DFT results

According to DFT-r2SCAN, substitutional aluminum on the gallium site paired with substitutional silicon on the gallium site ($\mathrm{Al_{Ga}}$–$\mathrm{Si_{Ga}}$) in wurtzite GaN in #186 (charge +1, Cs symmetry, local vibrational mode: the 7th highest of 9 found about its light atoms, in a phonon gap) (remark: further local modes may be missing) has an angle of the motion from the c axis (for the defect's Si) of 55 degrees.